Computed values

indium orthovanadate (InVO4) (Cmcm) / AM05 (remark: doubtful) / hole effective mass (harmonic mean over directions): 1.992 m₀
PbHgAg2Se4 (Pmn2_1) / SevenNet-0 (machine-learned potential) / formation energy from the elements: -0.17 eV per atom
VNbB2 (P-1) / MS-PBEl (remark: doubtful: it includes the strain energy of another functional's geometry) / formation energy from the elements: -0.77 eV per atom
Zr8W (I4/mmm), -1% biaxial strain in the (001) plane / HSE12 / calculated E_gap: 0.00 eV